An ordered alloy with N on 1 of 16 C sites in C (space group Fd-3m) (neutral C15N cell of symmetry R3m, in shear on (111) along [11-2], other stresses relaxed) was studied in RPBE (remark: not checked against measurements; may be of another magnetic state; the pure host may fail in another way; the cell distorts with no load, and only one orientation of that was followed; earlier instabilities weren't tested), where its change in the ideal shear strength from the pure host's equals -67.0 %.